Computed values

crystal	space group	theory	energy width of the hyperbolic regime [eV]	C*ab	L*	redness (a*)	colour coordinate b*	smallest principal value of ħω_p [eV]
hexagonal silver nickelate	P63/mmc	DFT-r2SCAN	0.23	7	62	0.00	-7	2.05